Simulation summary

K3MgCuBiO6 (C2); hybrid DFT (HSE06); largest atomic spin magnetic moment 0.760 μ_B
MnAlPb (Pnma); HSEsol; largest atomic spin magnetic moment 4.207 μ_B
LiFe2IO6 (R3); DFT (LDA); largest atomic spin magnetic moment 3.461 μ_B
BaSr2NiO4 (C2/c), at 2.5 GPa; optB88-vdW; largest atomic spin magnetic moment 1.250 μ_B
EuSc2O4I (P4/mmm); hybrid DFT (HSE06); largest atomic spin magnetic moment 5.988 μ_B
Eu4AgAs (Cmmm); r2SCAN+SOC; largest atomic spin magnetic moment 6.652 μ_B; magnitude of the largest atomic orbital magnetic moment 0.213 μ_B
CdI2-type vanadium diiodide, +3% strain along the [1-100] axis, no transverse cell relaxation; DFT (LDA); largest atomic spin magnetic moment 2.677 μ_B; E_strained − E_unstrained 5.660 meV/atom; tension-positive uniaxial stress 1.983 GPa
nickel stannate (R-3); rev-vdW-DF2+U; largest atomic spin magnetic moment 1.764 μ_B
Fr2MoOBr5 (I4mm); HLE17; largest atomic spin magnetic moment 0.983 μ_B
Cs2SrMnBr6 (P-3m1); r2SCANh; largest atomic spin magnetic moment 4.561 μ_B
Cs2KMoBr3F3 (Fmm2); r2SCAN+D3(BJ)-ATM; largest atomic spin magnetic moment 1.897 μ_B
MoV2S6 (R-3), in the MoSn2S6 lattice; HISS; largest atomic spin magnetic moment 2.093 μ_B
Cs3CuF6 (P-1), at 4 GPa; DFT (PBEsol); largest atomic spin magnetic moment 1.116 μ_B
MgV2I6 (C2/m); HISS; largest atomic spin magnetic moment 2.838 μ_B
Cu2FeSiSe4 (Fmm2); DFT (LDA); largest atomic spin magnetic moment 2.866 μ_B
MnCN2 (P-6m2); optPBE-vdW; largest atomic spin magnetic moment 4.348 μ_B